[LAK on r2SCAN geometries] amorphous In-Ga-Zn oxide (In:Ga:Zn = 4:2:3), Zn atom (neighbours O at 1.88, 1.99, 2.02 and 2.13 Å; nearest metal Zn at 2.79 Å; 4.58 Å from the defect) at an O vacancy (charge +1; the missing O was bonded to 2 In and 1 Zn; nearest metals In at 2.0 Å, Zn at 2.1 Å, In at 2.2 Å, Ga at 3.5 Å and In at 3.5 Å) (remark: a learned potential made the glass; it may ionize in a larger cell; this form is never the stable one in HSE06): s contribution to the local spin moment in the PAW sphere = 0.006 electrons, p contribution to the atom's net spin in its projector augmented-wave (PAW) sphere = 0.004 electrons, d contribution to the atomic spin moment inside the PAW sphere = 0.001 electrons